First-principles data

formula; space group; case; functional; density of electronic states g(E) within roughly 0.2 eV on either side of the Fermi level [states/eV per atom]; spin polarization P close to the Fermi level [%]; max. atomic spin moment m_s [μB]
tetragonal FePd6In; P4/mmm; in the FePd6Au lattice; GGA-PBE; 0.711; -18.62; 3.354